First-principles data

With PBE, we obtain for LaCu2Pt3 [Cmmm] (remark: doubtful: it includes the strain energy of another functional's geometry) an energy of mixing from LaCu5 and LaPt5 in the P6/mmm structure of -119.2 meV/atom.